Simulation summary

Crystal, Symmetry, System, Theory, Result
ZrCrN2, "P4/mmm, no. 123", -, GGA-PBE, a 3.145 angstrom; length of lattice vector c 4.406 angstrom; mass density 6.525 g/cm³; ⟨d_NN⟩ 2.203 angstrom
indium monosulfide, -, "two-dimensional (2D) nanosheet, both in-plane lattice constants changed by +1.5%", revPBE+D3(BJ), "E(ε) − E(0) 3.352 meV/atom; average in-plane stress σ_2D (+ tensile, − compressive) 1.074 N/m"